Simulation summary

V_O near the a-ZrO2/a-Al2O3 interface, 0.6 Å into the amorphous ZrO2 from interface 2, at a site bonded to 1 Al + 3 Zr by HISS (remark: one site in one model; a metastable level in HSE06; a nearby site is lower; a lower state of another sort isn't counted; a lower structure may be missing; the same calculation in HSE06 missed its lab check) => (+2/+1) charge transition level above the a-ZrO2 VBM 4.16 eV